Calculated properties

Sn substituting for Te (site 1 of 3) in 1T'-TaTe2 (C2/m) (8.33% Sn) was studied in r²SCAN+D3(BJ), where its D(E) averaged from about 0.4 eV below to about 0.4 eV above EF equals 0.472 states/eV per atom. A Ga-for-Sn substitution (Ga_Sn) in tetragonal SnCu2 (No. 129) (site fraction 1/8) was studied in GGA-PBEsol, where its D(E) averaged from about 0.4 eV below to about 0.4 eV above EF equals 0.317 states/eV per atom. Within HISS, tetragonal AlHfC2 (No. 123) is found to have a D(E) averaged from about 0.4 eV below to about 0.4 eV above EF of 0.439 states/eV per atom. Within r²SCAN, tetragonal AgLi5Y4La2 (No. 139) is found to have a D(E) averaged from about 0.4 eV below to about 0.4 eV above EF of 1.049 states/eV per atom and an energy relative to the composition-weighted average of LaY2Ag3 and LaY2Li3 in their P4/mmm forms of -15.83 meV atom⁻¹. Within r²SCAN, cubic CuTa3 (No. 223) is found to have a D(E) averaged from about 0.4 eV below to about 0.4 eV above EF of 1.100 states/eV per atom. Within r²SCAN, a Cu-for-Fe substitution (Cu_Fe) in tetragonal Co2FeW (No. 123) (site fraction 1/8) is found to have a D(E) averaged from about 0.4 eV below to about 0.4 eV above EF of 0.758 states/eV per atom. A Sb-for-Se substitution (Sb_Se) (site 9 of 9) in monoclinic MoTa4SSe9 (No. 8) (site fraction 1/27) was studied in HSE06+D3(BJ) (remark: doubtful: this method may have relaxed the cell to another structure than the given one), where its D(E) averaged from about 0.4 eV below to about 0.4 eV above EF equals 0.425 states/eV per atom. A neutral Mg-on-In antisite (Mg_In) in tetragonal In4Mg9 (No. 87) (supercell size: 39 atoms) was studied in r²SCAN, where its D(E) averaged from about 0.4 eV below to about 0.4 eV above EF equals 0.367 states/eV per atom. Within vdW-DF-cx, monoclinic LaCa2N2 (No. 12) is found to have a D(E) averaged from about 0.4 eV below to about 0.4 eV above EF of 0.209 states/eV per atom. Within HSE, rhombohedral Sn3WS4Se4 (No. 160) is found to have a D(E) averaged from about 0.4 eV below to about 0.4 eV above EF of 0.335 states/eV per atom. tetragonal IrRhSrGe2 (No. 119) was studied in WC, where its D(E) averaged from about 0.4 eV below to about 0.4 eV above EF equals 0.326 states/eV per atom. Within rMS-RPBEl, Cd substituting for In (site 2 of 2) in Mg12PtIn3 (P4/mmm) (1 in 6) is found to have a D(E) averaged from about 0.4 eV below to about 0.4 eV above EF of 0.408 states/eV per atom. Within GGA-PBEsol, a neutral Ga vacancy (V_Ga) (7-fold site) in orthorhombic Ga3Co2Ba (No. 63) (supercell size: 24 atoms) is found to have a D(E) averaged from about 0.4 eV below to about 0.4 eV above EF of 0.846 states/eV per atom, a spin polarisation of the electronic states near the Fermi level of -1.46 %, a net magnetic moment of the simulation cell (spin only) of 0.365 μB and a maximum local spin moment of 0.634 μB. Within r²SCAN, Pd substituting for Ag (next to 12 Ag) in Ag3Cu2 (P4/mmm) (1 in 24) is found to have a D(E) averaged from about 0.4 eV below to about 0.4 eV above EF of 0.276 states/eV per atom. rhombohedral CuAg (No. 166) was studied in DFT-LDA, where its D(E) averaged from about 0.4 eV below to about 0.4 eV above EF equals 0.277 states/eV per atom. Within r²SCAN+SOC, a neutral Ru vacancy (V_Ru) (next to 6 Al and 2 Ga) in orthorhombic Al2GaRu3 (No. 65) (supercell size: 24 atoms) is found to have a D(E) averaged from about 0.4 eV below to about 0.4 eV above EF of 0.715 states/eV per atom. A Cu-for-Rh substitution (Cu_Rh) in L12 Rh3Nb (Cu doping level: 8.33%) was studied in r²SCAN+D3(BJ)-ATM, where its D(E) averaged from about 0.4 eV below to about 0.4 eV above EF equals 0.606 states/eV per atom. tetragonal Pt3Mo (No. 123) was studied in GGA-PBEsol, where its D(E) averaged from about 0.4 eV below to about 0.4 eV above EF equals 0.809 states/eV per atom. Within r²SCAN, a neutral Fe vacancy (V_Fe) (next to 6 Co and 6 Ni) in orthorhombic Ni3PtCo2Fe2 (No. 25) (supercell size: 32 atoms) is found to have a D(E) averaged from about 0.4 eV below to about 0.4 eV above EF of 0.626 states/eV per atom, a spin polarisation of the electronic states near the Fermi level of -58.61 %, a net magnetic moment of the simulation cell (spin only) of 46.39 μB and a maximum local spin moment of 3.262 μB. Within r²SCAN+D3(BJ), As substituting for S (next to 2 Sn and 1 Zr) in ZrTiSn2S8 (P2/m) (1 in 16) is found to have a D(E) averaged from about 0.4 eV below to about 0.4 eV above EF of 0.243 states/eV per atom. tetragonal Cu2RhMg (No. 123) was studied in optPBE-vdW, where its D(E) averaged from about 0.4 eV below to about 0.4 eV above EF equals 0.510 states/eV per atom. Within HSE, Si substituting for Bi (site 2 of 2) in Pd3Bi (Pmma) (1 in 8) is found to have a D(E) averaged from about 0.4 eV below to about 0.4 eV above EF of 0.397 states/eV per atom. Sr5Ga2Al3Sn (P-6m2) was studied in r²SCAN+SOC, where its D(E) averaged from about 0.4 eV below to about 0.4 eV above EF equals 0.329 states/eV per atom. Within HSE, a neutral H interstitial in Zr7Te (Fm-3m) (32-atom cell) is found to have a D(E) averaged from about 0.4 eV below to about 0.4 eV above EF of 0.910 states/eV per atom.